First-principles data

Crystal	Space group	Functional	Remark	Formation energy per atom [eV atom⁻¹]
InAl2Ga3Te3Se3	Cm	rev-vdW-DF2	-	-0.47
francium rubidium potassium chloride FrRbK2Cl4	P2/m, no. 10	LAK	doubtful: it includes the strain energy of another functional's geometry	-2.26
Rb3TcO4	I-42m	vdW-DF2	doubtful: it includes the strain energy of another functional's geometry	-1.89
elpasolite cesium sodium lanthanum bromide	-	PBEsol+D3(BJ)	-	-2.25
scandium titanium arsenide Sc5TiAs6	C2/m, no. 12	HSE06	doubtful: it includes the strain energy of another functional's geometry	-1.49
Ta2TiNi3Al18 intermetallic	C2, no. 5	SevenNet-l3i5 (machine-learned potential)	doubtful: it relaxed to a cell whose proportions differ from the given one's by over 8%	-0.30
Sr4SiGeO8	Pc	SevenNet-0+D3(BJ) (machine-learned potential)	-	-2.92
Sc4TeSe	Cmcm, no. 63	r2SCAN	-	-0.96
magnesium platinum phosphide Mg2Pt5P2	P4/mmm, no. 123	r2SCAN	-	-0.74
cesium copper gold iodide Cs2CuAuI6	I4/mmm, no. 139	vdW-DF2	doubtful: it includes the strain energy of another functional's geometry	-1.00
TiTaNbRh intermetallic	P4mm, no. 99	LDA	doubtful: it includes the strain energy of another functional's geometry	-0.33
LiScZrCoCu2Al3	Pm, no. 6	r2SCAN	-	-0.32